First-principles data

Compound	Space group	Case	Theory	Remark	Result
a-In-Ga-Zn-O (In:Ga:Zn = 1:3:6) containing an F_i defect	-	at a site where it rests at charge -1 as a fluoride ion, with F bonded to Zn at 2.06 Å, Zn at 2.09 Å, Zn at 2.23 Å, Fermi level at the conduction band minimum, against ½F2	DFT (r2SCAN)	a learned potential made the glass; not checked against measurements; one site in one model	formation energy (charge -1) -3.60 eV
SiCl3OCH(CH2N(CH3)2)(CH3)_ad → dmap_ad + SiCl3_ad at the (100) surface of Ni2Si (δ phase, Ni-terminated, b < a < c)	-	dmap: 1-dimethylamino-2-propoxide	optB88-vdW//rev-vdW-DF2	the same calculation in rev-vdW-DF2 missed its lab check; it probably has a faster way to split; DFT didn't follow the whole path	activation barrier from the adsorbed reactant 0.93 eV; energy of the transition state relative to the gas-phase reactant -0.96 eV
W(110)/a-HfO2/W(110)	-	Hf atom (bonded to 4 O at 1.95 to 2.21 Å and 2 W at 2.87 to 3.38 Å; 2.7 Å into the amorphous HfO2 from the electrode's outer plane) in a stack	DFT (r2SCAN)	one small model of the interface; the stack has a lower, rebuilt form	Bader charge of Hf (ground state) 2.25 e; gain of electrons on the atom with a core hole (in the bands within about 1 eV of the Fermi level) 0.51
amorphous In-Ga-Zn oxide (In:Ga:Zn = 1:3:2)	-	O atom (bonded to 2 Ga and 1 Zn at 1.85 to 1.88 Å), defect-free, quenched sample 4	LAK on r²SCAN geometries	such values missed their lab check; a learned potential made the glass	quadrupole coupling C_Q of ¹⁷O 5.53 MHz
solid Cu(C13H25N2)(C8H18Si2) (C13H25N2 has SMILES CC(=CC(C)=NCC(C)C)[N-]CC(C)C, C8H18Si2 has SMILES C[Si](C)(C)C#C[Si](C)(C)C)	-	molecular crystal, space group P-1, 2 formula units per primitive cell	rev-vdW-DF2	this method missed its lab check on differences between like compounds; melting and decomposition are ignored; this method overstates metal-organics' vapor pressures, on average over tenfold; a very soft mode may overstate the entropy and pressure; this functional's sublimation energies depend on the pseudopotentials	log10 of the vapor pressure in Pa (25 °C) -5.5; log10 of the vapor pressure in Pa (100 °C) -0.6; log10 of the vapor pressure in Pa (150 °C) 1.8; log10 of the vapor pressure in Pa (200 °C) 3.6; sublimation temperature at a vapor pressure of 1 Torr 432 K
gas-phase reaction Ir(Me-amd)(cod) → Ir(cod) + Me-amd	-	Me-amd: N,N'-dimethylacetamidinato, cod: 1,5-cyclooctadiene	a collision-limit estimate on PBE0-D3(BJ)	not checked against measurements	log10 of an upper bound on the high-pressure rate constant in s⁻¹ (200 °C) -29.1; log10 of an upper bound on the high-pressure rate constant in s⁻¹ (300 °C) -20.4; log10 of an upper bound on the high-pressure rate constant in s⁻¹ (400 °C) -14.2
amorphous HfO2 with 6.7 OH per nm²	-	bis(ethylcyclopentadienyl)ruthenium adsorbed on a full inhibitor layer of acetic acid (bound by AcOH + OH* → C2H3O2* + H2O; 6.7 per nm²), less one molecule per cell,, 1.19 nm² cell	transition-state theory on r²SCAN+rVV10	not checked against measurements; one patch of a glass that a learned potential made; with estimated vibrations	Arrhenius activation energy of molecular desorption (250 °C) 0.57 eV; log10 of the prefactor of molecular desorption in s⁻¹ (250 °C) 18.2; log10 of the rate constant of molecular desorption in s⁻¹ (150 °C) 11.4; log10 of the rate constant of molecular desorption in s⁻¹ (250 °C) 12.7
amorphous InGaZnO4	-	O atom (bonded to 1 In and 3 Zn; 3.85 Å from the defect) at an O vacancy holding one H (charge -1; as H on metal; the missing O was bonded to 3 In and 1 Ga; nearest metals Ga at 1.5 Å, Zn at 1.9 Å, Ga at 2.2 Å, Zn at 3.2 Å and Ga at 3.3 Å)	DFT (r2SCAN)	not checked against measurements; a learned potential made the glass; metals trap two of the electrons, and in HSE06 such forms are almost never as stable as charge +1; without the cell's charged background, about 0.2 eV higher per unit of positive charge; with the core hole its sign may differ	initial-state O 1s binding-energy shift (relative to its element's mean in the defect-free film) 0.12 eV; initial-state O 1s binding-energy shift (relative to the same atom without the defect) 0.10 eV
gaseous TeH⁻	-	singlet, anion of: tellurium monohydride	ωB97X-D3(BJ)	-	Te-H distance 1.661 Å
gas-phase DI process e⁻ + Mn(CO)5 → 2e⁻ + Mn(CO)4⁺ + CO	-	-	PBE0-D3(BJ)//ωB97X-D3(BJ)	not checked against measurements; a ground state's spin is unsure	thermochemical threshold energy at 0 K 8.91 eV
theta-Al2O3	-	vacant Al site, charge -1, spin 1, on the Al site with 4 O at a mean 1.77 Å, about C2h symmetry, nucleus: O with 2 Al at 1.89 Å, with the most spin, mean of 2 alike	r²SCAN on HSE06 geometries	-	quadrupole coupling eQVzz/h of ¹⁷O -14.5 MHz; net spin on the atom (in its Voronoi cell) 0.850 electrons
regular Ga–O bond near the interface between amorphous In3GaZn2O8 and amorphous Al2O3 on top of it	-	0.4 Å into the amorphous Al2O3 from interface 1, total charge 0, reaction: Ga-O + H2O → Ga-OH + H-O	HISS	one path at one site in one model; not checked against measurements	forward barrier 0.81 eV
TiN(111), with a full layer of O in the places of the next N, and H on one O in three	-	S atom (in F4S, which has no bond to the surface; bonded to 4 F) of reacted SF6 (split into F4S (with no bond to the surface) and 2 × F (on Ti)), coverage 1.08 per nm²	r²SCAN ΔSCF on r²SCAN+rVV10 geometries	not checked against measurements; an idealized termination; other products may be lower; a charge-transfer final state, so the main line may lie higher	core-level S 2p3/2 binding-energy shift (relative to S bonded to 6 F in gaseous SF6, after adding the adsorbate-free surface's work function) -8.19 eV; final-state (screening) part of the S 2p3/2 shift (relative to S bonded to 6 F in gaseous SF6, after adding the adsorbate-free surface's work function) -3.95 eV
Al0.67Sc0.33N (wurtzite), B content 16.7% of cation sites	-	(0001) film at 0% biaxial strain, one quasi-random Al24Sc16B8N48 cell, lowest unconstrained path found for polarization reversal in 48 formula units	r²SCAN+rVV10	not checked against measurements	switching barrier 65.3 meV per formula unit
Ti2AlC	P63/mmc	O interstitial migration, in the fastest direction, within the (001) plane	r²SCAN+rVV10 + harmonic transition-state theory on rescaled r²SCAN geometries and vibrations	not checked against measurements; one saddle of the network is mostly a move of host atoms, with an assumed prefactor; reaching this path from the most stable site may cost more	log10 of the diffusivity in m²/s (100 °C) -25.6; log10 of the diffusivity in m²/s (400 °C) -16.8; log10 of the diffusivity in m²/s (800 °C) -12.7; activation energy of diffusion (Arrhenius slope at 400 °C) 1.47 eV; log10 of the diffusion prefactor D0 in m²/s (400 °C) -5.8
single titanium atom on the ruthenium (0001) surface covered by a full monolayer of hydrogen at fcc hollow sites	-	-	r²SCAN+rVV10	this method missed its lab check on barriers; it has partly or wholly broken a bond of the surface	hopping diffusion barrier in the easiest direction 0.578 eV
indium gallium oxide (amorphous, 3 In per 1 Ga)	-	O atom (neighbours Ga at 1.88 Å (which has 4 O), Ga at 1.94 Å (5 O), In at 2.12 Å (5 O); 2.93 Å from the defect) at an O vacancy (charge 0; the missing O was bonded to 3 In and 1 Ga; nearest metals Ga at 1.6 Å, In at 1.9 Å, In at 2.4 Å, In at 2.5 Å and In at 3.7 Å), 1 eV broadening, energy scale calibrated to ZnO's measured peak	r²SCAN with half a core hole	such values missed their lab check; a learned potential made the glass	onset of the O K-edge absorption (where the cross-section reaches 0.25 Mb) 531.25 eV; centroid of the O K-edge absorption (over 528 to 548 eV) 539.35 eV; peak energy of the O K-edge absorption (1st of 5 peaks) 532.9 eV; peak energy of the O K-edge absorption (2nd of 5 peaks) 534.8 eV; peak energy of the O K-edge absorption (3rd of 5 peaks) 539.6 eV; peak energy of the O K-edge absorption (4th of 5 peaks) 541.4 eV
Ge	Fd-3m	in shear on (001) along [100], other stresses relaxed	DFT (r2SCAN)	-	distance between the Ge-Ge neighbours that the load stretches most (at 0% shear strain) 2.460 Å; distance between the Ge-Ge neighbours that the load stretches most (at 1.4% shear strain) 2.466 Å; distance between the Ge-Ge neighbours that the load stretches most (at 3.5% shear strain) 2.475 Å; distance between the Ge-Ge neighbours that the load stretches most (at 7% shear strain) 2.493 Å; distance between the Ge-Ge neighbours that the load stretches most (at 10.5% shear strain) 2.512 Å; distance between the Ge-Ge neighbours that the load stretches most (at 14% shear strain) 2.528 Å
bare tungsten(110)	-	reaction Hf(NMe2)4 → C8H23HfN4* + H* (by C-H scission; Hf(NMe2)4 = tetrakis(dimethylamido)hafnium) at a full inhibitor layer of diethyl sulfide (bound by Et2S → C2H5S* + C2H5*; 2.7 per nm²), less one molecule per cell,, 1.48 nm² cell	r²SCAN+rVV10	not checked against measurements; the inhibitors move aside, over an unknown barrier	reaction energy (from the separated reactants to the adsorbed products) -1.25 eV
a shorted capacitor of tetragonal (P4mm) BaTiO3 (001) between Ni-ended NiAl(001) electrodes	-	17 cation planes thick, ending in BaO, CsCl-type NiAl strained to fit the film, abrupt single-domain model	LDA on r²SCAN+rVV10 geometries	the same calculation in r2SCAN+rVV10 missed its lab check; a band edge may be pinned at the Fermi level; includes any change in the interface's bonding	change in the electron barrier on polarization switching (pointing away from the electrode minus toward it) 0.23 eV
amorphous SiO2 film surface with an areal OH density of 4.1/nm²	-	reaction O-H* + HfI4 → O-HfI3* + HI at a full inhibitor layer of butylphosphonic acid (bound by BuPO3H2 + OH* → PC4H10O3* + H2O; 3.4 per nm²), less one molecule per cell,, 1.45 nm² cell	HSE06-D3(BJ)//r²SCAN+rVV10	not checked against measurements; an unconfirmed saddle; one patch of a glass that a learned potential made; the slab has a lower form	transition-state energy (relative to the separated reactants) -1.07 eV; activation barrier (from the adsorbed state) 1.43 eV; shift of the transition-state energy by the inhibitor (inhibited less uninhibited surface, each at its best site) -0.13 eV
amorphous In-Ga-Zn oxide (In:Ga:Zn = 2:2:1)	-	O atom (of a hydroxyl; neighbours Zn at 1.99 Å (which has 4 O), In at 2.16 Å (6 O), In at 2.51 Å (6 O); H at 0.971 Å; 0.97 Å from the defect) at interstitial H (charge +1; as a hydroxyl; nearest metals Zn at 2.3 Å, In at 2.5 Å, Zn at 2.6 Å, In at 2.6 Å and In at 2.8 Å), 1 eV broadening, energy scale calibrated to ZnO's measured peak	r²SCAN with a full core hole	not checked against measurements; a learned potential made the glass	peak cross-section of the O K-edge absorption (1st of 2 peaks) 1.50 Mb; peak cross-section of the O K-edge absorption (2nd of 2 peaks) 0.86 Mb
m-ZrO2	-	S substituting for O, on the O site with 3 Zr neighbours at a mean 2.09 Å, net spin 0 μB at charge +2 and 1 μB at charge +1	HISS	it has rearranged away from the named sites; a lower electronic state was found; one charge is never the lowest (negative U); such barriers missed their lab check, and real ones can be far lower	classical capture barrier from the configuration-coordinate curves (electron capture at charge +2) 0.20 eV; Marcus capture barrier (electron capture at charge +2) 0.01 eV
Si(OEt)4 adsorbed on bare Rh(111)	-	coverage 1.01 per nm², intact	rev-vdW-DF2	-	shortest bond from adsorbate O to surface Rh 2.40 Å